Simulation summary

| Crystal | Space group | Case | Method | Remark | Surface energy [J/m²] |
|---|---|---|---|---|---|
| (1 0 1) Zr4NbGa3 surface | I4/mcm | - | DFT (r2SCAN) | - | 1.91 |
| (2 1 1) B2 YRh surface | - | - | DFT (r2SCAN) | - | 1.48 |
| BiHgO2Cl | P21/m | (100) surface | r2SCAN+rVV10 | - | 0.37 |
| (1 1 1) tetragonal pentatungsten trisilicide surface | - | - | DFT (r2SCAN) | - | 2.59 |
| Er3CuAu2Al3 | P-62m | (10-10) surface | DFT (r2SCAN) | - | 1.49 |
| (0 0 1) Pt3SnBi5 surface | P2/m | - | DFT (r2SCAN) | - | 0.62 |
| (3 1 0) Sr2PdAl2 surface | C2/c | - | DFT (r2SCAN) | - | 0.76 |
| La3SnO6 | R-3 | (21-31) surface | DFT (r2SCAN) | perhaps lowered by a distortion | 0.65 |
| (01-15) Cu9Au5 surface | R-3m | - | DFT (r2SCAN) | perhaps lowered by a distortion | 1.12 |
| (1 1 0) Ca35PtN12Te18 surface | P1 | - | r2SCAN+rVV10 | - | 0.72 |
| alpha-PbAlO(BO3) | - | (1 1 1) facet | DFT (r2SCAN) | perhaps lowered by a distortion | 1.02 |
| (0 0 1) Pd4GaSi surface | Pnma | - | DFT (r2SCAN) | - | 1.52 |
| A15 Mo3Pt | Pm-3n | (221) surface | r2SCAN+rVV10 | - | 3.30 |
| Ba3ZrRu2O9 | P63/mmc | (10-12) surface | DFT (r2SCAN) | - | 1.28 |
| (1 0 1) Ti4Mo2Si5 surface | Ibam | - | DFT (r2SCAN) | - | 2.12 |
| (11-21) Mg2TiIr3 surface | P-3m1 | - | DFT (r2SCAN) | - | 2.41 |
| (0 1 0) orthorhombic barium titanate surface | - | - | r2SCAN+rVV10 | - | 1.40 |
| (2 0 3) Rh3Pd surface | P4/mmm | - | DFT (r2SCAN) | - | 2.18 |
| (1 0 3) Ho3SnSe2 surface | Immm | - | r2SCAN+rVV10 | - | 0.77 |
| Pd3Bi2S2 | I213 | (100) surface | r2SCAN+rVV10 | - | 0.86 |
| (1 2 0) β-NaFeO2-type lithium thioindate surface | - | - | r2SCAN+rVV10 | - | 0.64 |
| (2 1 0) Ag2Ga2Te3S surface | C2 | - | r2SCAN+rVV10 | - | 0.47 |
| MgHg2CdS4 | I-42m | (001) surface | DFT (r2SCAN) | - | 0.23 |
| (1 0 3) HoCo2Si2 surface | I4/mmm | treated as non-magnetic | DFT (r2SCAN) | - | 1.98 |